Zr₄AuSnC₂ [P-6m2, No. 187], neutral C interstitial (Cᵢ), 32-atom cell, from the pure elements by PET-MAD-S 1.6 (machine-learned potential) → formation energy 1.25 eV
Zr₂AgS₄ [I4₁/amd, No. 141], neutral Zr vacancy (VZr), 28-atom cell by HSE12s → density of states within about 0.4 eV of the Fermi level 0.003 states/eV per atom
HfPtSe₃Te [C2/m, No. 12] by rev-vdW-DF2 → density of states within about 0.4 eV of the Fermi level 0.270 states/eV per atom
Fr2TlRhF6 [Fm-3m], Zn substituting for Tl, 1 in 4 by r²SCAN (remark: doubtful: the moment doesn't fit the electron count, so bands are partly filled on this k-mesh) → net spin moment of the cell 0.750 μB, largest spin moment on one atom 0.335 μB